{"compound": "second transition state in the aqueous cleavage of the Si-O bond of Si(OH)3-OC(O)CH3 (a cluster model of deposited SiO2) by HF2⁻", "system": "3 further explicit waters, etchant at 1 mol/L, associative path; at this point: Si-O breaks and H transfer", "method": "B3LYP-D4/C-PCM", "length of the Si–O bond to the leaving group [angstrom]": 2.292, "abs(ν_imag) [1/cm]": 142}
{"compound": "first transition state in the aqueous cleavage of the Si-O bond of Si(OH)3-OB(OH)3⁻ (a cluster model of borosilicate glass) by OH⁻ with N(CH3)4⁺", "system": "3 further explicit waters, etchant at 1 mol/L, its parts already together, associative path; at this point: Si-O forms and H transfer", "method": "B3LYP-D4/C-PCM", "length of the Si–O bond to the leaving group [angstrom]": 1.610, "abs(ν_imag) [1/cm]": 245, "length of the forming Si–O bond [angstrom]": 2.311, "attack angle relative to the bond to the leaving group [deg]": 85}
{"compound": "fourth transition state in the aqueous cleavage of the Si-O bond of Si(OSiH3)3-OH (a cluster model of SiO2) by water (helped by ethylenediamine)", "system": "3 further explicit waters, etchant at 1 mol/L, associative path; at this point: Si-O breaks and H transfer", "method": "B3LYP-D4/C-PCM", "length of the Si–O bond to the leaving group [angstrom]": 2.279, "abs(ν_imag) [1/cm]": 112}
{"compound": "first intermediate along the aqueous acid-hydrolysis pathway, with H3O⁺, for the Si-O bond of SiF3-OSi(OH)3 (SiO2 cluster)", "system": "6 further explicit waters, etchant at 1 mol/L, associative path; at this point: adduct", "method": "B3LYP-D4/C-PCM", "length of the Si–O bond to the leaving group [angstrom]": 1.646}
{"compound": "third stable intermediate on the aqueous hydrolysis pathway for Si-O bond breaking in Si(OSiH3)(OH)2-OSiH3 as a cluster model of SiO2", "system": "4 further explicit waters, in pure water, associative path; at this point: adduct", "method": "B3LYP-D4/C-PCM", "length of the Si–O bond to the leaving group [angstrom]": 2.043}
{"compound": "third TS of the aqueous Si(OH)F2-OSiH3 + H3PO4 reaction (Si-O bond-breaking pathway, cluster model of SiO2)", "system": "6 further explicit waters, etchant at 1 mol/L, associative path; at this point: Si-O breaks", "method": "B3LYP-D4/C-PCM", "length of the Si–O bond to the leaving group [angstrom]": 2.228, "abs(ν_imag) [1/cm]": 135}
{"compound": "the fourth intermediate in the aqueous cleavage of the Si-O bond of SiF3-OAl(OH)3⁻ (a cluster model of a silicate of Al) by HF", "system": "3 further explicit waters, etchant at 1 mol/L, associative path; at this point: adduct", "method": "B3LYP-D4/C-PCM", "length of the Si–O bond to the leaving group [angstrom]": 1.903}
{"compound": "second intermediate in the aqueous cleavage of the Si-O bond of Si(CH2OH)(OH)2-OSiH3 (a cluster model of a low-k film or a silane's monolayer) by HF", "system": "3 further explicit waters, etchant at 1 mol/L, associative path; at this point: adduct", "method": "B3LYP-D4/C-PCM", "length of the Si–O bond to the leaving group [angstrom]": 1.939, "interatomic distance between Si and F in the new bond [angstrom]": 1.715, "bond angle between the newly attached and departing groups [deg]": 177}
{"compound": "fourth TS on the aqueous pathway for OH⁻-induced Si–O bond cleavage in the SiF3–OSiH3 cluster representing SiO2", "system": "4 further explicit waters, etchant at 1 mol/L, associative path; at this point: H transfer", "method": "B3LYP-D4/C-PCM", "length of the Si–O bond to the leaving group [angstrom]": 1.854, "abs(ν_imag) [1/cm]": 545}
{"compound": "second transition state in the aqueous cleavage of the Si-O bond of SiF-O at a corner of the prism Si6O9, on the edge between its two triangles, whose other corners bear H (a cluster model of SiO2) by HF2⁻", "system": "3 further explicit waters, etchant at 1 mol/L, associative path; at this point: Si-F forms and H transfer", "method": "B3LYP-D4/C-PCM", "length of the Si–O bond to the leaving group [angstrom]": 1.701, "abs(ν_imag) [1/cm]": 126, "length of the forming Si–F bond [angstrom]": 2.215, "attack angle relative to the bond to the leaving group [deg]": 178}
{"compound": "the product complex of the gas-phase ligand exchange Rh(hfac)(CO)2 + SiH(CH3)3 → RhH(CO)2 + Si(CH3)3(OC(CF3)(CHC(CF3)(O)))", "system": "singlet; hfac: hexafluoroacetylacetonate", "method": "ωB97X-D3(BJ)", "Si-O internuclear distance for the bond formed in going from reactants to products [angstrom]": 1.72, "Mayer bond order of the new Si–O bond made by the reaction": 0.84}
{"compound": "second transition state in the aqueous cleavage of the Si-O bond of Si(C2H5)(CH3)2-OSiH3 (a cluster model of a silylated oxide or low-k film) by HF2⁻", "system": "3 further explicit waters, etchant at 1 mol/L, associative path; at this point: Si-O breaks and H transfer", "method": "B3LYP-D4/C-PCM", "length of the Si–O bond to the leaving group [angstrom]": 2.292, "abs(ν_imag) [1/cm]": 121}
{"compound": "intermediate of H3PO4/H3O⁺-mediated Si-O bond scission in Si(OSiH3)3-OSiH3, a cluster model of SiO2, in aqueous solution", "system": "3 further explicit waters, etchant at 1 mol/L, its parts already together, associative path; at this point: adduct", "method": "B3LYP-D4/C-PCM", "length of the Si–O bond to the leaving group [angstrom]": 1.894}
{"compound": "first transition state in the aqueous cleavage of the Si-O bond of Si(OH)2-O in the ring Si(OH)2O(SiH2O)3 (a cluster model of SiO2) by two HF", "system": "3 further explicit waters, etchant at 1 mol/L, its parts already together, associative path; at this point: Si-F forms", "method": "B3LYP-D4/C-PCM", "length of the Si–O bond to the leaving group [angstrom]": 1.635, "abs(ν_imag) [1/cm]": 131, "length of the forming Si–F bond [angstrom]": 2.146, "attack angle relative to the bond to the leaving group [deg]": 83}
{"compound": "the transition state of the gas-phase ligand exchange Rh(acac)(cod) + SiH2I2 → Rh(cod)I + SiH2IOC(CH3)(CHC(CH3)(O))", "system": "singlet path; acac: acetylacetonate, cod: 1,5-cyclooctadiene", "method": "ωB97X-D3(BJ)", "length of the forming Si–O bond [angstrom]": 1.85, "Mayer bond order of the incipient Si···O bond": 0.60}
{"compound": "TS2 (Si–O hydrolysis by H2O, SiO2 model cluster Si(OH)3-OSi(OH)3, aqueous phase)", "system": "6 further explicit waters, in pure water, associative path; at this point: H transfer", "method": "B3LYP-D4/C-PCM", "length of the Si–O bond to the leaving group [angstrom]": 1.695, "abs(ν_imag) [1/cm]": 532}